Computed values

Formula  Symmetry  Case  Method  Remark  Result
orthorhombic TiTaIrCo<sub>5</sub>  Pmm2, #25  -  GGA-PBEsol  without LO-TO splitting  highest zone-center phonon 285 cm⁻¹
orthorhombic Fe<sub>4</sub>Co<sub>3</sub>Mn  Pmmm, #47  on the lattice of Fe4Pt3Mn  GGA-PBEsol  -  density of states within about 0.2 eV of the Fermi level 1.296 states/eV per atom; spin polarisation near the Fermi level -69.78 %; largest spin moment on one atom 3.380 μB